According to HSE06 on r2SCAN geometries, an H atom (of a hydroxyl; nearest O at 0.977 and 2.14 Å; its O has In at 2.10 Å (which has 6 O), In at 2.13 Å (5 O)) at an O vacancy holding two H (charge +2; as one H on metal and a hydroxyl; the missing O was bonded to 3 Zn; nearest metals Zn at 1.8 Å, Zn at 2.2 Å, Zn at 2.5 Å, Zn at 3.2 Å and In at 3.7 Å) in amorphous InGaZnO₄ cooled from the melt at 270 K/ps (remark: such values missed their lab check, which had only other elements; a learned potential made the glass) has a nuclear quadrupole coupling constant C_Q of ²H of 0.263 MHz and an EFG asymmetry parameter η of 0.06.